| crystal | system | theory | remark | core-level Ru 3d5/2 binding energy (from the Fermi level, calibrated to one measured line) [eV] | core-level Ru 3d5/2 binding-energy shift (relative to the substrate's own line) [eV] |
|---|---|---|---|---|---|
| Ru(0001), with a quarter layer of O in hcp hollows (2×2) | surface Ru atom (bonded to O and 9 Ru, and to C of the adsorbate; 1.0 Å below the adsorbate-free surface's top heavy atom) beside intact adsorbed AlMe3, coverage 0.99 per nm² | PBEsol ΔSCF on r²SCAN+rVV10 geometries | its lab check passed, but had no case like this; partly dissociated, with a bond stretched by over 18%; at best metastable, as a reacted form is lower | 280.07 | 0.07 |